Calculated properties

Crystal  Space group  Case  Functional  Remark  Result
gas-phase dissociative ionization e⁻ + IrCp(C2Me2)(CO) → IrCp(C2Me2) + CO⁺ + 2 e⁻  -  C2Me2: 2-butyne  ωB97M-V//ωB97X-D3(BJ)  not checked against measurements  thermochemical onset at 0 K 15.20 eV
Σ79 (11 1 6)[11-2] symmetric tilt grain boundary in bcc W  -  -  r2SCAN  this method missed its lab check  interfacial energy of the grain boundary 3.038 J m-2; Vxs/A 0.37 Å
non-crystalline HfO₂ with 6.7 surface OH groups per square nanometer  -  dichlorobis(cyclopentadienyl)hafnium adsorbed on a full inhibitor layer of aniline (bound by aniline + OH* → C6H6N* + H2O; 4.2 per nm²), less one molecule per cell,, slab cell with a surface area of 1.19 nm²  r2SCAN+rVV10  one patch of a glass that a learned potential made  shortest distance from the molecule's Cl to the surface's H 2.65 Å; precursor Hf height above the top non-hydrogen atom of the undisturbed layer 0.6 Å; q_Bader of the adsorbed molecule 0.00 e
M-phase (P21/c) ZrO₂ (110) film with 8 layers of metal ions and vacuum on both sides  -  bare surfaces  r2SCAN+rVV10  not checked against measurements  avg. bond length of surface O (CN = 2) 1.99 Å; average q_Bader of surface O bound to 2 cations -1.25 e; avg. bond length of surface O (CN = 3) 2.12 Å; average q_Bader of surface O bound to 3 cations -1.32 e
O vacancy with added NH near the interface of amorphous Al2O3 on bixbyite In2O3(001)  -  located in bixbyite-type In₂O₃ at a distance of 0.0 Å from interface 1  HSE06  one site in one model  total spin moment in charge state +1 1 Bohr magnetons; largest local magnetic moment by Hirshfeld analysis, on N, charge state +1 0.67 Bohr magnetons
an adatom of B on free-standing monolayer 2H-MoS2  -  -  HSE06  the same atoms are lower as another defect; such values missed their lab check  (+/0) thermodynamic transition level above the valence band edge 1.05 eV; (+/0) thermodynamic transition level below the conduction band edge 1.18 eV; position of the +1/0 defect transition level relative to E_vac -5.33 eV
OH-terminated α-cristobalite SiO₂(101) bearing 4.9 single Si–OH groups per square nanometer  -  C atom (in C13H17HfO; bonded to 3 C and Hf; one of 2 alike) of the adsorbed product of the step O-H* + Hf(MeCp)2Me(OMe) → O-Hf(MeCp)2(OMe)* + CH4, areal coverage of 0.61 per square nanometer  PBEsol ΔSCF on r2SCAN+rVV10 geometries  its lab check passed, but had no case like this; the product may have lower forms  BE(C 1s) relative to E_vac of the surface prior to adsorption (single-line experimental calibration) 290.35 eV
bare Ru(0001) slab  -  reaction AlEt3 → AlEt2* + Et* (AlEt3 = triethylaluminium) at a full inhibitor layer of (dimethylamino)trimethylsilane (bound by SiMe3(NMe2) → SiC5H14N* + ½ H2; 1.9 per nm²), less one molecule per cell,, 1.57 nm² periodic slab, gas held at 10 Pa  transition-state theory on r2SCAN+rVV10  not checked against measurements; other bonds change too; the product can fall back, so it assumes a further step that takes 1 s; with estimated vibrations  log10 of the site-normalized net reaction rate in s⁻¹ at 150 °C, with competing channels neglected 2.9; log10 of the site-normalized net reaction rate in s⁻¹ at 250 °C, with competing channels neglected 2.4; log10 of the site-normalized net reaction rate in s⁻¹ at 350 °C, with competing channels neglected 2.0
otherwise Cl-covered Si(001)-2×1  -  band of the bend of SeH bonded to Si (one mode per cell) at the reacting site after the step H2Se(g) → SeH* + H* (at the two atoms of one dimer (bare Si and bare Si)), 2.4 nm² cell  r2SCAN+rVV10  the product may have lower forms  harmonic vibrational frequency 672 cm-1; ν̃_harm with H replaced by ²H 493 cm-1
pristine GaAs(110)  -  Hf atom (in Cl3Hf; bonded to 3 Cl, and to As of the surface) of the adsorbed product of the step HfCl4 → HfCl3* + Cl*, areal coverage of 0.74 per square nanometer  PBEsol ΔSCF on r2SCAN+rVV10 geometries  its lab check passed, but had no case like this; its calibration, in a metal, may not carry over; the product may have lower forms; less sure, as electrons probably drifted into a level that the hole pulls down; less sure for a transition metal in a compound  BE(Hf 4f7/2) relative to E_vac of the surface prior to adsorption (single-line experimental calibration) 21.70 eV
amorphous In-Ga-Zn oxide (In:Ga:Zn = 4:2:3)  -  O atom (bonded to 4 In at 2.12 to 2.37 Å), defect-free, quenched sample 1  r2SCAN  such values missed their lab check; a learned potential made the glass  ¹⁷O QCC (C_Q) -1.90 MHz; asymmetry ηQ of the quadrupole coupling tensor 0.61
amorphous In-Ga-Zn oxide (In:Ga:Zn = 4:1:1)  -  O atom (bonded to 4 In at 2.12 to 2.40 Å), defect-free, quenched sample 4  LAK on r2SCAN geometries  such values missed their lab check; a learned potential made the glass  ¹⁷O QCC (C_Q) 2.29 MHz
gaseous Fe(PF3)5  -  -  ωB97M-V//PBE0-D3(BJ)  -  ground-state spin multiplicity 1
short-circuited Cu(001)/PbZr₀.₅Ti₀.₅O₃(001)/Cu(001) capacitor with a tetragonal P4mm film  -  17 cation planes thick, ending in PbO, ordered alloy, fcc Cu strained to fit the film, single domain  r2SCAN+rVV10  not checked against measurements  lower principal misfit strain in the electrode fitted to the film (+ tensile, − compressive) 0.0 %; maximum in-plane principal strain applied to the electrode to match the film (positive for tension) 0.0 %
monoclinic IGZO (InGaZnO₄)  P2/m, #10  In-site vacancy neighboring W on the In site, Ga and Zn ordered in rows, charge +2, spin 1, on the In site with 6 O at a mean 2.19 Å and the In site with 6 O at a mean 2.19 Å, about C2 symmetry, nucleus: W with 6 O at 1.80 to 2.07 Å, part of the defect, 5.2 Å from the atom with the most spin  PBEsol on HSE06 geometries  -  Voronoi spin population of the atom -0.001 electrons
amorphous In-Ga-Zn-O (In:Ga:Zn = 1:3:2)  -  O atom (neighbours Ga at 1.96 Å (which has 5 O), Zn at 1.97 Å (4 O), Zn at 1.98 Å (5 O), Zn at 2.06 Å (4 O); 3.55 Å from the defect) at an O vacancy (charge 0; the missing O was bonded to 1 In, 1 Ga and 2 Zn; nearest metals Ga at 1.4 Å, Zn at 1.4 Å, In at 2.5 Å, Zn at 2.7 Å and Zn at 3.4 Å)  r2SCAN  not checked against measurements; a learned potential made the glass; with the core hole its sign may differ  initial-state O 1s binding energy relative to the average for oxygen in the defect-free film -0.37 eV; O 1s binding energy shift in the initial-state approximation, relative to the same atom without the defect 0.37 eV